Na2Cu2SnS4 in C2/m, 119Sn Mössbauer spectrum by DFT-r2SCAN -> isomer shift against CaSnO3 or SnO2 (Sn) 1.59 mm/s, quadrupole splitting (Sn) 0.24 mm/s, field gradient Vzz (Sn) -2.79 ×10²¹ V/m², field gradient's asymmetry (Sn) 0.38
Ta₂SnTe₄ in P2₁/c, No. 14, 119Sn Mössbauer spectrum by r2SCAN+rVV10 -> isomer shift against CaSnO3 or SnO2 (Sn) 2.03 mm/s, quadrupole splitting (Sn) 3.21 mm/s, field gradient Vzz (Sn) -35.7 ×10²¹ V/m², field gradient's asymmetry (Sn) 0.73
SnFe₃Hf₂ in P6₃/mmc, No. 194, 119Sn Mössbauer spectrum by DFT-r2SCAN -> isomer shift against CaSnO3 or SnO2 (Sn) 1.41 mm/s, field gradient's asymmetry (Sn) 0.00
TlSnS₂O₈ in R3̄, No. 148, 119Sn Mössbauer spectrum by DFT-r2SCAN -> isomer shift against CaSnO3 or SnO2 (Sn) 2.59 mm/s, quadrupole splitting (Sn) 0.11 mm/s, field gradient Vzz (Sn) -1.37 ×10²¹ V/m², field gradient's asymmetry (Sn) 0.00
La12Al5Sn in Immm, 119Sn Mössbauer spectrum by DFT-r2SCAN -> isomer shift against CaSnO3 or SnO2 (Sn) 1.83 mm/s, quadrupole splitting (Sn) 0.68 mm/s, field gradient Vzz (Sn) -7.28 ×10²¹ V/m², field gradient's asymmetry (Sn) 0.90
Au5Sn2Sb2 in C2/m, 119Sn Mössbauer spectrum by r2SCAN+rVV10 -> isomer shift against CaSnO3 or SnO2 (Sn) 2.45 mm/s, quadrupole splitting (Sn) 1.08 mm/s, field gradient Vzz (Sn) -11.9 ×10²¹ V/m², field gradient's asymmetry (Sn) 0.79
chalcopyrite SnMgP₂, 119Sn Mössbauer spectrum by DFT-r2SCAN -> isomer shift against CaSnO3 or SnO2 (Sn) 1.58 mm/s, quadrupole splitting (Sn) -0.01 mm/s, field gradient Vzz (Sn) 0.125 ×10²¹ V/m², field gradient's asymmetry (Sn) 0.00
Sn₂Pd₄LaCa in P6̄m2, No. 187, 119Sn Mössbauer spectrum by DFT-r2SCAN -> isomer shift against CaSnO3 or SnO2 (Sn) 1.70 mm/s, quadrupole splitting (Sn) -1.35 mm/s, field gradient Vzz (Sn) 16.3 ×10²¹ V/m², field gradient's asymmetry (Sn) 0.00